Computed values

optB88-vdW//rev-vdW-DF2 gives the surface reaction CH3C(O)C(CH)CH2(ads) + O(ads) → CH2C(CH)C(CH2)O(ads) + OH(ads) on Ru(10-11) (remark: the same calculation in rev-vdW-DF2 missed its lab check; the barrier may be too low, as DFT didn't follow the whole path) an E_TS − E_IS, with the reactants adsorbed separately as the initial state of 1.28 eV.
rev-vdW-DF2 predicts that the step in which surface-bound cyclopentadienyl reacts with one O adatom to leave the CCHCHCHCH ring and OH bound to Mo(111) (remark: this method missed its lab check; the barrier may be far too high, as the path may not begin at the reactant's lowest pose) has an E_TS − E_IS, with the reactants adsorbed separately as the initial state of 1.31 eV.
optB88-vdW//rev-vdW-DF2 predicts that the conversion of hexafluoroacetylacetonate and HCOOH to hexafluoroacetylacetone (enol) and HCOO on rhodium (111) (all species adsorbed) (Hhfac: hexafluoroacetylacetone (enol), hfac: hexafluoroacetylacetonate) (remark: the same calculation in rev-vdW-DF2 missed its lab check; a lower minimum lies just before the saddle; the top lies below the separated reactants or products) has an E_TS − E_IS, with the reactants adsorbed separately as the initial state of -0.06 eV.
rev-vdW-DF2 gives the surface reaction CH2CCCHCHC(ads) + O(ads) → CHCCCHCHC(ads) + OH(ads) on Ir(211) (remark: this method missed its lab check) an E_TS − E_IS, with the reactants adsorbed separately as the initial state of 1.91 eV.